Calculated properties

| Crystal | System | Functional | Remark | Result |
|---|---|---|---|---|
| AlN in the flat-layer P6_3/mmc-type hexagonal structure (planarity imposed), with Ca on 8.33% and Zr on 8.33% of cation sites | unstressed, disorder represented by a single Al40Ca4Zr4N48 quasirandom cell | r2SCAN+rVV10 | - | average AIM (Bader) charge of Al 2.51 e; average AIM (Bader) charge of Ca 1.39 e; average AIM (Bader) charge of Zr 2.32 e; average AIM (Bader) charge of N -2.40 e |
| Gd-substituted AlN in the layered hexagonal phase, kept flat, with Gd at 25% cation-site occupancy | unstressed, disorder represented by a single Al36Gd12N48 quasirandom cell | r2SCAN+rVV10 | - | average AIM (Bader) charge of Al 2.49 e; average AIM (Bader) charge of Gd 1.86 e; average AIM (Bader) charge of N -2.34 e |
| zinc blende AlN with Ca on 16.7% of the cation sites and Ta on 8.33% of the cation sites | stress-free, one quasi-random Al36Ca8Ta4N48 cell | r2SCAN+rVV10 | - | average AIM (Bader) charge of Al 2.48 e; average AIM (Bader) charge of Ta 2.47 e; average AIM (Bader) charge of Ca 1.42 e; average AIM (Bader) charge of N -2.30 e |
| monoclinic Hf0.5Zr0.5O2, space group P21/c, with Al on 3.12% and Ta on 3.12% of cation sites | unstressed, disorder represented by a single Hf15Zr15AlTaO64 quasirandom cell | r2SCAN+rVV10 | - | average AIM (Bader) charge of Al 2.60 e; average AIM (Bader) charge of Hf 2.72 e; average AIM (Bader) charge of Zr 2.68 e; average AIM (Bader) charge of Ta 3.03 e; average AIM (Bader) charge of O -1.35 e |
| zb-Al0.67Sc0.33N:Ga with Ga on 16.7% of cation sites | unstressed, disorder represented by a single Al24Sc16Ga8N48 quasirandom cell | r2SCAN+rVV10 | - | average AIM (Bader) charge of Al 2.48 e; average AIM (Bader) charge of Sc 1.87 e; average AIM (Bader) charge of Ga 1.60 e; average AIM (Bader) charge of N -2.13 e |
| monoclinic (P21/c) HfO2 with Al on 3.12% of the cation sites and F on 1.56% of the anion sites | stress-free, one quasi-random Hf31AlO63F cell | r2SCAN+rVV10 | - | average AIM (Bader) charge of Al 2.60 e; average AIM (Bader) charge of Hf 2.72 e; average AIM (Bader) charge of O -1.37 e; average AIM (Bader) charge of F -0.84 e |
| wurtzite AlN co-doped with Mg (25% of cation sites) and Si (25% of cation sites) | unstressed, disorder represented by a single Al24Mg12Si12N48 quasirandom cell | r2SCAN+rVV10 | - | average AIM (Bader) charge of Al 2.50 e; average AIM (Bader) charge of Mg 1.70 e; average AIM (Bader) charge of Si 3.14 e; average AIM (Bader) charge of N -2.46 e |
| tetragonal ZrO2:Al,W (P42/nmc, 12.5% Al and 6.25% W relative to all cations) | unstressed, disorder represented by a single Zr26Al4W2O64 quasirandom cell | r2SCAN+rVV10 | the tetragonal cell is distorted, and is tetragonal only on average | average AIM (Bader) charge of Al 2.59 e; average AIM (Bader) charge of Zr 2.69 e; average AIM (Bader) charge of W 3.13 e; average AIM (Bader) charge of O -1.35 e |